MgZr2 in R-3m / r2SCAN / formation energy 0.04 eV per atom
YZr<sub>5</sub>O<sub>12</sub> in No. 1 / r2SCAN / formation energy -3.58 eV per atom
Ni2Co(PO4)2 in P21/c / r2SCAN+U / formation energy -2.01 eV per atom
Zr<sub>9</sub>Pt<sub>11</sub> in No. 87 / r2SCAN / formation energy -1.10 eV per atom
(N2Se2S)(CF3SO3) in P21/c / HSE06+D3 / formation energy -0.69 eV per atom
Sc<sub>2</sub>Ni<sub>2</sub>In in No. 127 / r2SCAN+rVV10 / formation energy -0.53 eV per atom
Mn<sub>3</sub>ZnN antiperovskite / r2SCAN / formation energy -0.38 eV per atom
Ti3O3N2 in Cmcm / r2SCAN / formation energy -2.60 eV per atom
Ca2Sn2Bi in Cmmm, no spin / r2SCAN+rVV10 / formation energy -0.60 eV per atom
zinc antimonate in No. 136 / r2SCAN / formation energy -1.59 eV per atom
Sn2O3 in P21/c / optB86b-vdW / formation energy -1.65 eV per atom
Pd3Te2 in R32 / r2SCAN / formation energy -0.40 eV per atom
Tl<sub>3</sub>NbS<sub>4</sub> in No. 217 / HSE06+D3 / formation energy -0.67 eV per atom
Sc2RhCu in Pmma / r2SCAN / formation energy -0.67 eV per atom
gamma-zinc phosphate in No. 14 / r2SCAN / formation energy -2.13 eV per atom [measured: Zn3(PO4)2 (phase not stated): formation enthalpy -2892 kJ/mol (298 K)]
BaMg5Sb4 in P-3m1 / r2SCAN+rVV10 / formation energy -0.71 eV per atom
La<sub>3</sub>Cu<sub>2</sub>Ge<sub>4</sub> in No. 12 / r2SCAN / formation energy -0.82 eV per atom
YHf<sub>2</sub>N<sub>3</sub> in No. 186 / r2SCAN / formation energy -1.94 eV per atom
HfTi<sub>2</sub>Ge in No. 63 / r2SCAN / formation energy -0.57 eV per atom
Th3OsTe2 in C2/m / HSE06 / formation energy -1.12 eV per atom
Bi5Se5S2 in C2/m / r2SCAN+rVV10 / formation energy -0.37 eV per atom
CdAlSbSe in No. 31 / r2SCAN+rVV10 / formation energy -0.51 eV per atom
PdIn<sub>4</sub> in No. 125 / optB86b-vdW / formation energy -0.20 eV per atom
Pt<sub>5</sub>ZnP in No. 123 / r2SCAN / formation energy -0.47 eV per atom
CuGa<sub>2</sub>AsS<sub>2</sub> in No. 119 / HSE06 / formation energy -0.60 eV per atom
InAlSe<sub>2</sub> in No. 140 / HSEsol / formation energy -0.77 eV per atom
K2AgTaS4 in Fddd / r2SCAN+rVV10 / formation energy -1.18 eV per atom
Ba<sub>2</sub>AgScO<sub>4</sub> in No. 123 / HSE06 / formation energy -2.55 eV per atom
CaVO<sub>2</sub> in No. 166 / r2SCAN / formation energy -2.72 eV per atom
silicon monosulfide in No. 36 / r2SCAN+D4 / formation energy -0.49 eV per atom
Fe<sub>5</sub>Co in No. 65 / r2SCAN / formation energy -0.09 eV per atom
CaCuSb in No. 194 / rev-vdW-DF2 / formation energy -0.71 eV per atom